Computed values

crystal  space group  functional  result
Cs₂LiPuBr₆  P3̄m1, no. 164  r²SCAN+U  magnitude of the Pu spin magnetic moment with spin-orbit coupling 4.63 μB; total spin moment M_spin with spin–orbit coupling (SOC) 4.86 μB per formula unit
HgPdF₅  C2/c, no. 15  DFT (r2SCAN)  magnitude of the Pd spin magnetic moment with spin-orbit coupling 0.47 μB
CuRe₂(NH₃)₄O₈  P1̄, no. 2  r²SCAN+rVV10  magnitude of the Cu spin magnetic moment with spin-orbit coupling 0.65 μB; total spin moment M_spin with spin–orbit coupling (SOC) 1.00 μB per formula unit
SrCaMnWO₆  F4̄3m, no. 216  r²SCAN+U  magnitude of the Mn spin magnetic moment with spin-orbit coupling 4.12 μB